Formula  Space group  Functional  Result
NbWCo  Fddd  DFT (r2SCAN)  mean atoms-in-molecules (AIM) basin volume for Nb 14.1 Å^3; mean atoms-in-molecules (AIM) basin volume for W 17.1 Å^3; mean atoms-in-molecules (AIM) basin volume for Co 12.7 Å^3
K4As2O5  Cm, No. 8  DFT (r2SCAN)  effective mass of electrons 1.80 m_0
KLi2Np3S8 (potassium lithium neptunium sulfide)  R3m, No. 160  r2SCAN+rVV10  d_NN(Li–S) 2.41 angstrom; d_NN(Np–S) 2.62 angstrom; d_NN(K–S) 2.83 angstrom
SrCaInSn intermetallic  F-43m, No. 216  DFT (r2SCAN)  λ at the reflectance dip 480 nm; reflectance at the dip 44 %